First-principles data

TiGeF6 in R-3 by DFT (r2SCAN) => E$_f$ -3.10 eV/atom
YCoTiI$_7$ in #147 by r²SCAN+U+rVV10 (remark: the magnetic order is undecided) => magnetic moment per atom 0.00 Bohr magnetons per atom
HfMn$_7$Co$_{16}$Si$_8$ in #225 by DFT (r2SCAN) => G 122 GPa, Young modulus 311 GPa
Co$_2$Pd$_2$Zn$_9$ in #217 by DFT (r2SCAN) (remark: the magnetic order is undecided) => magnetic moment per atom 0.00 Bohr magnetons per atom
K$_2$Ti$_5$Te$_8$ in #6 by DFT (r2SCAN) => volume 28.2 A^3/atom
IrO$_3$F in #2 by r²SCAN+rVV10 => E$_f$ -0.86 eV/atom
Ni$_4$Pd$_7$Zn in #123, double counting: fixed, kelvin: 600 by PBEsol+DMFT at 600 K with a fixed double counting, paramagnetic => energy gap from paramagnetic DMFT 0.0 eV, mass renormalisation factor within DMFT 2.10, DMFT electronic specific heat coefficient per formula unit 131.5 mJ/(mol K²), maximum persistent local magnetic moment along one axis in the paramagnetic state (DMFT) 0.60 Bohr magnetons, largest instantaneous local magnetic moment along one axis from DMFT 1.07 Bohr magnetons
AlB2-type ScB2 in P6/mmm by DFT (r2SCAN) => E$_f$ -0.90 eV/atom [measured: formation enthalpy = -63.3 kcal/mol, or -0.915 eV/atom (298 K)]